Nb₄GaC₃ in P6₃/mmc by DFT-r2SCAN -> theoretical band-gap energy 0.0 eV
GeSiS₃ in P2₁/c by DFT-HSE06 -> theoretical band-gap energy 2.9 eV